Calculated properties

- CaNiGe (Pnma): r²SCAN ΔH_f -0.54 eV atom⁻¹
- ZnCuTi2Ge2 (Pmn2_1), (120) facet: r²SCAN surface formation energy 1.24 J/m^2